DFT results

We ran PET-OMat-S+D3(BJ) (machine-learned potential) on Cd5HgS6 in Cm (+0.5% biaxial strain in the (001) plane) and found that its volume is 25 Å³/atom.